Computed values

DFT (PBEsol) predicts that Ga2TeS in P4/mmm, #123 (at 1 GPa) has a density of states N(E) averaged over approximately EF ± 0.2 eV of 0.339 states/eV per atom and a mean carrier speed at the Fermi energy of 9.066 10⁵ m/s.

optPBE-vdW predicts that AgCu3Au3In in P-6m2, #187 has a volume of 16.7 Å3/atom.

DFT (PBEsol) gives YCo2Ge2 in I4/mmm, #139 a lowest ω_opt(Γ) (< 0 if imaginary) of 145.0 cm⁻¹.

DFT (r2SCAN) predicts that brunogeierite (GeFe2O4) (-3% biaxial strain in the (111) plane, other dimensions held) has a magnetic moment of 1.14 μB per atom.

DFT (r2SCAN) gives Pd5Cu3 in I4mm, #107 (on the lattice of Ag5Cu3) an elastic constant C33 of 116.7 GPa, an elastic constant C44 of 55.72 GPa, an isotropic Poisson ratio (VRH) of 0.344 and a longitudinal sound velocity vl (polycrystalline) of 3.798 km/s.

SevenNet-0 (machine-learned potential) predicts that MgZn5Te6 in P3m1, #156 has an elastic constant C44 of 13.05 GPa, an isotropic Poisson ratio (VRH) of 0.339, a longitudinal sound velocity vl (polycrystalline) of 3.483 km/s, a shear sound speed (polycrystalline) of 1.718 km/s and a θD from the mean sound velocity of 184.0 K.

DFT (PBEsol) predicts that Sr2Pt4SnGeSi2 in P-4m2, #115 (at 4 GPa) has a density of states N(E) averaged over approximately EF ± 0.2 eV of 0.416 states/eV per atom.

rVV10+SOC gives ScHI2 in R3m, #160 a harmonic mean of the directional hole effective masses of 1.110 m0.

PET-MAD-S 1.6 (machine-learned potential) gives SrB2S4 in Cccm, #66 a lowest ω_opt(Γ) (< 0 if imaginary) of 81.18 cm⁻¹.

PET-MAD-S 1.6 (machine-learned potential) gives Sc3CoGa3Ge2 in P-62m, #189 (+1.5% uniaxial strain along [1-100]) a strain-induced change in total energy of 1.549 meV per atom and an axial stress under uniaxial loading (tensile positive) of 2.035 GPa.

MACE-MPA-0 (machine-learned potential) gives ZrTeSe2 in Pm, #6 (remark: doubtful: it includes the strain energy of another functional's geometry) an enthalpy of formation of -0.92 eV/atom.

PBEsol+DMFT gives V in Im-3m, #229 (-1% biaxial strain in the (111) plane) a maximum dynamically screened moment of a d shell in the paramagnetic state of 0.314 Bohr magnetons, a maximum instantaneous local moment of a d shell of 1.926 Bohr magnetons and a mass enhancement m*/m of 1.340.

vdW-DF-C09 gives Ag7In in Fm-3m, #225 a lowest ω_opt(Γ) (< 0 if imaginary) of 68.59 cm⁻¹.

hybrid DFT (HSE06) predicts that Sc2AuIn in P4/mmm, #123 has a calculated band gap Eg of 0.00 eV.

MS1 predicts that YFeB in P4/nmm, #129 has a density of states N(E) averaged over approximately EF ± 0.2 eV of 0.503 states/eV per atom, a spin polarisation of the electronic states near the Fermi level of -7.06 % and a largest atomic spin magnetic moment of 1.649 Bohr magnetons.

hybrid DFT (HSE06) gives MgZnHg4S6 in Cm (on the lattice of MgZnHg4Se6) an average distance from each atom to its closest neighbor of 2.554 Å and a mean distance d_avg of the 4 nearest atoms from the S site of 2.626 Å.

DFT (r2SCAN) gives SnGe5Pb2 in Pmm2 (-1.5% uniaxial strain along [001]) a volume of 28.5 Å3/atom.

PBEsol+DMFT gives CuGa4MnSe8 in R3m, #160 (+1.5% biaxial strain in the (0001) plane) a maximum dynamically screened moment of a d shell in the paramagnetic state of 3.829 Bohr magnetons and a maximum instantaneous local moment of a d shell of 3.963 Bohr magnetons.

PET-OMat-S (machine-learned potential) gives Nb3TiSi2Sn2 in P-6m2, #187 an enthalpy of formation of -0.26 eV/atom.

mBEEF gives B2Cl3I3 in P-6 (at 0.5 GPa) a calculated minimum direct energy gap of 3.357 eV.

DFT (PBEsol) gives ZrGeO4 in P4/nbm, #125 (-1% biaxial strain in the (001) plane) (remark: doubtful) a harmonic mean of the directional hole effective masses of 4.531 m0.

DFT (PBEsol) predicts that MnPtPd2 in P4/mmm, #123 (on the lattice of MnPtNi2) has a density of states N(E) averaged over approximately EF ± 0.2 eV of 0.910 states/eV per atom, a mean carrier speed at the Fermi energy of 3.507 10⁵ m/s, a spin polarisation of the electronic states near the Fermi level of 38.22 %, a largest atomic spin magnetic moment of 3.340 Bohr magnetons, a MCA energy (positive for easy-axis anisotropy) of 0.064 meV per atom and a magnetocrystalline anisotropy energy density (positive for an easy axis) of 0.843 MJ/m³.

DFT (PBEsol) gives CrCu4 in P-1, #2 (remark: not the ground state) a volumetric mass density of 8.567 g/cm^3, an average distance from each atom to its closest neighbor of 2.533 Å, a length of lattice vector a of 3.634 Å, a b of 4.418 Å, a lattice parameter c of 4.429 Å and a mean distance d_avg of the 12 nearest atoms from the Cu site of 2.560 Å.

DFT (r2SCAN) gives CdPbBiSb in I2_12_12_1, #24 a volumetric mass density of 7.085 g/cm^3, an average distance from each atom to its closest neighbor of 2.873 Å, a length of lattice vector a of 6.633 Å, a b of 6.789 Å, a lattice parameter c of 13.54 Å and a mean distance d_avg of the 4 nearest atoms from the Bi site of 2.962 Å.